Crystal, Space group, Functional, Average volume per atom [A^3/atom]
BaNi3Ga2, P6/mmm, r²SCAN, 17
Pd3InBi2, No. 63, r²SCAN, 22